- NiMn2TeO6 in R3: r²SCAN+U V/N 11.3 Å^3/atom
- W₂ScFeO₆F₆ in R3: r²SCAN+U+rVV10 V/N 13.2 Å^3/atom
- AlAgV₂ in Pmma: DFT (r2SCAN) V/N 15.1 Å^3/atom
- ZnSrS₂ in Pmn2₁: DFT (r2SCAN) V/N 23.6 Å^3/atom